Simulation summary

SiO₂ (Cc, No. 9), (0 1 0)-oriented surface, 8.8 Å thick layer / SevenNet-0 (machine-learned potential) / surface energy γ: 1.67 J/m^2; vs experimental value: SiO2 (amorphous): mean surface energy = 0.259 J/m² (296 K, surface enthalpy, dried precipitated silica gel, heat of solution calorimetry)
MgZnTe2 (R3m), (11-20) surface, 8.8 Å film / CHGNet 0.3.0+D3(BJ) (machine-learned potential) / surface energy γ: 0.33 J/m^2
BeCdHgSe₃ (P3m1, No. 156), (112̄0)-oriented surface, 6.1 Å thick layer / LDA (remark: doubtful: it includes the strain energy of another functional's geometry) / surface energy γ: 0.45 J/m^2
cuprite (Cu₂O), (1 1 1)-oriented surface, 12.5 Å thick layer / rigid-ion Morse (force field) / surface energy γ: 0.73 J/m^2
CdHgSTe (R3m, No. 160), (112̄0)-oriented surface, 8.7 Å thick layer / PBE (remark: doubtful: it includes the strain energy of another functional's geometry) / surface energy γ: 0.09 J/m^2
WMoN₂ (P6₃/mmc, No. 194), (112̄0)-oriented surface, 4.2 Å thick layer / PBE (remark: doubtful: it includes the strain energy of another functional's geometry) / surface energy γ: 2.44 J/m^2
Na₂CdPb (F4̄3m, No. 216), (1 1 0)-oriented surface, 10.6 Å thick layer / PET-OMat-S (machine-learned potential) / surface energy γ: 0.27 J/m^2
AgSe (F4̄3m, No. 216), (1 1 0)-oriented surface, 6.3 Å thick layer / MACE-MPA-0 (machine-learned potential) / surface energy γ: 0.19 J/m^2
C40 VSi₂, (0001)-oriented surface, 6.3 Å thick layer / PET-OMat-S (machine-learned potential) / surface energy γ: 1.99 J/m^2
fluorite-type CoSi₂, (1 1 0)-oriented surface, 9.4 Å thick layer / RPBE (remark: doubtful: it includes the strain energy of another functional's geometry) / surface energy γ: 1.62 J/m^2
FeSb2 (Pnnm), (001) surface, 7.8 Å film / PET-OMat-S (machine-learned potential) / surface energy γ: 0.93 J/m^2
Ru, (0001)-oriented surface, 8.5 Å thick layer / EAM (force field) / surface energy γ: 3.03 J/m^2
Al, (0 0 1)-oriented surface, 8.0 Å thick layer / PBE / surface energy γ: 0.99 J/m^2; vs experimental value: Al (Fm-3m): mean surface energy = 1.14 J/m² (in ultra high vacuum or helium)
Mn₂B (I4/mcm, No. 140), (1 0 1)-oriented surface, 6.4 Å thick layer / r2SCAN (remark: doubtful: it includes the strain energy of another functional's geometry) / surface energy γ: 3.75 J/m^2
PbSnSTe (R3m), (11-20) surface, 4.3 Å film / SevenNet-l3i5 (machine-learned potential) / surface energy γ: 0.11 J/m^2
scheelite-type NaO₄I, (0 0 1)-oriented surface, 14.7 Å thick layer / SCAN (remark: doubtful: it includes the strain energy of another functional's geometry) / surface energy γ: 0.27 J/m^2
In₃P₂Sb (Imm2, No. 44), (1 0 0)-oriented surface, 8.7 Å thick layer / PBE+D4 / surface energy γ: 0.64 J/m^2
Hf₂TiC₃ (Immm, No. 71), (0 0 1)-oriented surface, 14.3 Å thick layer / r2SCAN (remark: doubtful: it includes the strain energy of another functional's geometry) / surface energy γ: 3.82 J/m^2
PdAg3 (I4/mmm), (100) surface, 4.1 Å film / PBEsol (remark: doubtful: it includes the strain energy of another functional's geometry) / surface energy γ: 1.30 J/m^2
SrAlGe (P6̄m2, No. 187), (112̄0)-oriented surface, 4.3 Å thick layer / r2SCAN (remark: doubtful: it includes the strain energy of another functional's geometry) / surface energy γ: 0.89 J/m^2
VMnP (P4/nmm, No. 129), (1 0 0)-oriented surface, 8.7 Å thick layer / MACE-MPA-0 (machine-learned potential) / surface energy γ: 1.93 J/m^2
wurtzite MgTe, (101̄0)-oriented surface, 11.9 Å thick layer / PET-MAD-S 1.6 (machine-learned potential) / surface energy γ: 0.34 J/m^2
ZrTiSi2 (Pmn21), (100) surface, 3.7 Å film / PBEsol / surface energy γ: 2.13 J/m^2
BaSi (Cmcm, No. 63), (1 0 0)-oriented surface, 9.9 Å thick layer / PBE (remark: doubtful: it includes the strain energy of another functional's geometry) / surface energy γ: 0.74 J/m^2
lautite (CuAsS), (1 0 0)-oriented surface, 22.3 Å thick layer / PBE+D3 (remark: doubtful: it includes the strain energy of another functional's geometry) / surface energy γ: 0.74 J/m^2
Co2NiCu (I4/mmm), (100) surface, 6.9 Å film / SevenNet-l3i5 (machine-learned potential) / surface energy γ: 2.19 J/m^2
low-temperature covellite (CuS), (0 0 1)-oriented surface, 13.7 Å thick layer / PBE / surface energy γ: 0.56 J/m^2
TaNbN (P3m1, No. 156), (112̄0)-oriented surface, 6.2 Å thick layer / r2SCAN (remark: doubtful: it includes the strain energy of another functional's geometry) / surface energy γ: 2.77 J/m^2
In₂CTe (R3m, No. 160), (112̄0)-oriented surface, 7.9 Å thick layer / LDA (remark: doubtful: it includes the strain energy of another functional's geometry) / surface energy γ: 0.63 J/m^2
TaW₂ (Fmmm, No. 69), (1 0 0)-oriented surface, 8.0 Å thick layer / PBE (remark: doubtful: it includes the strain energy of another functional's geometry) / surface energy γ: 3.72 J/m^2
NiAs-type PtSb, (101̄0)-oriented surface, 7.3 Å thick layer / PBE / surface energy γ: 0.58 J/m^2
Cr₃Te₂Se (P6̄m2, No. 187), (112̄0)-oriented surface, 5.7 Å thick layer / PBEsol / surface energy γ: 0.57 J/m^2